| formula | space group | system | method | result |
|---|---|---|---|---|
| hexagonal GdH₃ | P-3c1 | neutral Gd vacancy defect, 24-atom cell | DFT (r2SCAN) | near-Fermi-level density of states (DOS, window half-width ≈ 0.4 eV) 0.087 states/eV per atom; net spin magnetic moment per cell 34.25 μ_B; largest local spin magnetic moment μ_spin 6.761 μ_B |
| MgTa3B8 | P6/mmm | Ag substituting for Mg, 1 in 4 | DFT (r2SCAN) | near-Fermi-level density of states (DOS, window half-width ≈ 0.4 eV) 0.242 states/eV per atom |
| AsScZr₂ | Cmcm | Sb replacing As, 1 in 6 | DFT (PBEsol) | near-Fermi-level density of states (DOS, window half-width ≈ 0.4 eV) 0.886 states/eV per atom |
| Ag₃Ca₄Rh | R-3m | Pd replacing Rh, 1 in 4 | DFT (PBEsol) | near-Fermi-level density of states (DOS, window half-width ≈ 0.4 eV) 0.517 states/eV per atom |
| AlCo₂Mn | Fm-3m | - | DFT (r2SCAN) | near-Fermi-level density of states (DOS, window half-width ≈ 0.4 eV) 0.740 states/eV per atom; spin polarization ratio near the Fermi energy 24.57 %; largest local spin magnetic moment μ_spin 2.919 μ_B |
| Y6Zn3Si2Ge | C2/m | - | DFT (PBEsol) | near-Fermi-level density of states (DOS, window half-width ≈ 0.4 eV) 0.517 states/eV per atom; largest normal-mode wavenumber at the simulation cell's Brillouin-zone center 282.1 cm⁻¹; ΔH_mix relative to Y₂ZnSi (P4/mmm) and Y₂ZnGe (P4/mmm) 0.118 meV per atom |
| ordered ZrCuGe₀.₅Si₀.₅P | P-4m2 | neutral interstitial Zr, 32-atom cell | r2SCAN+SOC | near-Fermi-level density of states (DOS, window half-width ≈ 0.4 eV) 0.264 states/eV per atom |
| AlB2-type ScB2 | P6/mmm | - | DFT (PBEsol) | near-Fermi-level density of states (DOS, window half-width ≈ 0.4 eV) 0.295 states/eV per atom |